DFT results

CsLi2Cl3 (P-4m2, no. 115) (on the lattice of CsLi2Br3) was studied in SevenNet-0 (machine-learned potential), where its polycrystalline shear modulus in the Voigt-Reuss-Hill approximation equals 4.26 GPa, its isotropic Young's modulus in the Voigt–Reuss–Hill (VRH) scheme equals 9.89 GPa, its elastic modulus C11 equals 16.08 GPa, its elastic modulus C12 equals -4.10 GPa, its elastic modulus C13 equals 1.23 GPa and its elastic modulus C33 equals 15.49 GPa.
Fe3Pt12Al (P4/mmm) was studied in PBEsol+DMFT (remark: not the ground state), where its highest long-lived on-site d-electron moment in the paramagnetic (PM) phase equals 2.885 μB and its maximum instantaneous local moment of a d shell equals 3.028 μB.
Within rev-vdW-DF2, Al2NP (Pmma, no. 51) is found to have a volume per atom of 14.5 A^3/atom.
Within PBEsol+D3(BJ), SbAs (Imm2) (remark: doubtful) is found to have a density of electronic states g(E) within roughly 0.4 eV on either side of the Fermi level of 0.151 states/eV per atom.
BaMn2F6 (P-31m, no. 162) (spins up-up-down) was studied in HSE06, where its total magnetic moment per atom equals 0.37 μ_B/atom.
Ne (Fm-3m) was studied in r²SCAN+D3(BJ) (remark: doubtful: two programs disagree under rVV10), where its volume per atom equals 17.3 A^3/atom.
Within HSE06, CsSnBiBr6 (P-31m, no. 162) is found to have a total energy with respect to the P312-ordered phase of 66.99 meV per atom.
Zr2RuGe2 (P4/mbm) (-1% uniaxial strain along [110]) was studied in r2SCAN, where its volume per atom equals 17.4 A^3/atom.
Ta3Cr2 (I4/mmm) was studied in SevenNet-l3i5 (machine-learned potential), where its polycrystalline shear modulus in the Voigt-Reuss-Hill approximation equals 17.38 GPa, its isotropic Young's modulus in the Voigt–Reuss–Hill (VRH) scheme equals 50.67 GPa, its elastic modulus C11 equals 257.3 GPa, its elastic modulus C12 equals 164.1 GPa, its elastic modulus C13 equals 174.1 GPa and its elastic modulus C33 equals 271.6 GPa.
Within rVV10, C16H12O2Se9 (P-1, no. 2) (on the lattice of C16H12O2S9) is found to have a directional harmonic mean hole mass ⟨1/mh*⟩⁻¹ of 1.712 m_e.
Within rVV10, ZrTi3S8 (R-3m, no. 166) is found to have a wavenumber of the lowest-lying optical phonon at the Brillouin zone centre (negative if imaginary) of -117.5 cm⁻¹.
Within PBEsol, Sr2Pd4ZnSi3 (P-4m2, no. 115) is found to have a density of electronic states g(E) within roughly 0.2 eV on either side of the Fermi level of 0.510 states/eV per atom.